DFT results

r²SCAN run on VCr2 (Cmcm) finished: average volume per atom = 12 Å^3/atom
r²SCAN run on monoclinic Mg₄LaZn₈ (C2/m), substitutional manganese on the magnesium site (Mn_Mg), substituted fraction x = 1/8 finished: cell parameter a = 10.67 Å, b = 9.350 Å, cell length c = 5.171 Å, mean distance between the dopant and its 14 nearest neighbours = 2.983 Å, relative change in volume per atom = -0.988 %
HSE run on cubic AuSb (Fm3̄m), (110) face, 10.0 Å thin film finished: calculated band gap = 0.0 eV
HSE run on TaCuGe (Pnma), (001) surface, 14.7 Å film finished: calculated band gap = 0.0 eV